Simulation summary

Task: estimate the transition-state theory on rev-vdW-DF2//r2SCAN+rVV10 result for the reaction BuCHCH2 → C6H12(CH3)* (in which the surface's Si-C bond parts, with what it took from the surface in brackets; BuCHCH2 = 1-hexene) on methylated amorphous SiO2 as a model for SiOCH, with 2.8 Si–CH3 nm⁻² and 1.4 OH nm⁻² (lateral cell area 1.45 nm², under 10 Pa of gas) (remark: this method missed its lab check on sticking probabilities; one patch of a glass that a learned potential made; the slab may have a lower form; with estimated vibrations).
Answer: base-10 logarithm of the unimolecular rate constant from the adsorbed state in s⁻¹ at 250 °C -21.2

Q: What does r²SCAN give for wurtzite GaN with Ti on 18.8% of the cation sites and compensating vacancies on 6.25% of the cation sites (stress-free, one quasi-random Ga36Ti9N48 cell, lowest unconstrained path found for polarization reversal in 48 formula units) (remark: not checked against measurements)?
A: The ferroelectric switching energy barrier is 90.9 meV per formula unit.

Task: estimate the r2SCAN-D4/SMD//B3LYP-D4 with 12 explicit outer waters result for the aqueous half-reaction [Pd(OH)2(H2O)4]²⁺ + 2 H⁺ + 2 e⁻ ⇌ [Pd(H2O)4]²⁺ + 2 H2O (remark: the method's mean absolute error on like measurements is 0.30 V; a structure keeps a stray imaginary mode).
Answer: E⁰ vs. standard hydrogen electrode 1.15 V

Q: What does scalar-relativistic PBE0 give for the P–Ir pair (neutral atoms, isolated) (lowest state found, classical two-body scattering using the repulsive portion of V(R), COM collision energy) (remark: not checked against measurements)?
A: The diffusion cross section at 100 eV is 3.90 Å², the diffusion cross section at 300 eV is 2.50 Å², the diffusion cross section at 1000 eV is 1.33 Å² and the diffusion cross section at 3000 eV is 0.681 Å².

Q: What does GGA-PBEsol give for H solute at the (11-22)[1-100] symmetrical tilt grain boundary in hcp Ru (Γ = 1/0.95 atoms/nm²) (remark: only its sign in r2SCAN was checked against measurements)?
A: The Rice-Wang change in cleavage work per impurity atom (negative when embrittling), impurity at its minimum-energy site on either cleaved surface is -0.78 eV.

Task: estimate the r2SCAN+rVV10 result for a free-standing rutile (P42/mnm) SnO2(110) slab with 4 cation layers (2×1 cell, with 2 × (O replaced by 2 F) on each face per 43 Å² cell) (remark: not checked against measurements).
Answer: ECoN in cation layer 1 from the surface (mean of both sides) 5.8 and ECoN in cation layer 2 from the surface (mean of both sides) 6.0

Q: What does r2SCAN with HSE06 band edges give for a P atom occupying a Zr lattice site in ordered Hf0.5Zr0.5O2 (space group No. 2) (ordered alloy, chemical potentials referenced to the elemental phases) (remark: not checked against measurements)?
A: The formation energy with the Fermi level at midgap is 6.64 eV and the energetically most favorable charge state, Fermi level halfway between VBM and CBM is 1 e.

Task: estimate the PBE0-D3(BJ)/SMD//B3LYP-D4 result for Si–O bond cleavage at SiF2-O in the SiF2O(SiH2O)2 ring (a cluster model of strained SiO2) by H3PO4 in aqueous solution (with 3 extra explicit water molecules and 1 M etchant, via an associative route) (remark: this method missed its lab check; the change with temperature is unreliable).
Answer: log10 of the pseudo-first-order Eyring rate constant per bond in s⁻¹ at 80 °C and 1 mol/L etchant 4.3 and log10 of the pseudo-first-order Eyring rate constant per bond in s⁻¹ at 160 °C and 1 mol/L etchant 3.9

Q: What does r²SCAN give for TiSi2 (space group Fddd) (C54 structure, axes b < a < c, in shear on (001) along [110], other stresses relaxed)?
A: The strain along the plane normal under 21% shear is 1.8 %, the strain along the plane normal under 23.6% shear is 2.6 %, the strain along the plane normal under 24.5% shear is 2.8 %, the strain along the plane normal under 25.4% shear is 3.1 %, the strain along the plane normal under 26.2% shear is 3.3 % and the strain along the plane normal under 28% shear is 3.6 %.

Task: estimate the scalar-relativistic Hartree-Fock result for the Ar–Rb pair (neutral atoms, isolated) (pair energy minus the sum of the isolated-atom energies, lowest state found) (remark: not checked against measurements).
Answer: pair potential V(r) at r = 0.2 Å 12091.3 eV, pair potential V(r) at r = 0.25 Å 7397.4 eV, pair potential V(r) at r = 0.3 Å 4833.8 eV, pair potential V(r) at r = 0.35 Å 3351.1 eV, pair potential V(r) at r = 0.4 Å 2426.7 eV and pair potential V(r) at r = 0.45 Å 1751.1 eV

Task: estimate the LAK on r2SCAN geometries result for a Ga atom (neighbours O at 1.81, 1.84 and 1.87 Å; nearest metal Ga at 2.87 Å; 1.84 Å from the defect) with the most spin in its sphere at an O vacancy (charge +1; the missing O was bonded to 1 In, 2 Ga and 1 Zn; nearest metals Ga at 1.8 Å, Zn at 2.1 Å, In at 2.3 Å, Ga at 2.3 Å and Ga at 3.4 Å) in a-InGaZnO4 (remark: a learned potential made the glass; it may ionize in a larger cell; this form is never the stable one in HSE06).
Answer: spin-up minus spin-down s-electron count in the atomic PAW sphere 0.086 electrons, spin-up minus spin-down p occupancy of the atom's PAW sphere 0.082 electrons and d contribution to the atomic spin moment inside the PAW sphere 0.007 electrons

Task: estimate the PBE0-D3(BJ) on r2SCAN+rVV10 geometries result for the reaction Si-C + HF → Si-F + H-C of one molecule with one Si-C bond in bridged organosilica glass (SiCOH) with 25% CH2 and 75% O bridges (simulated as Si32C16O48H32) (reaction at the bond whose TS lies lowest of those examined) (remark: barely checked against measurements; the glass is a bond-switching model; probably about 0.2 eV too low, to judge by coupled cluster on molecules).
Answer: ETS − E(lowest state of the molecule beside the bond) 1.68 eV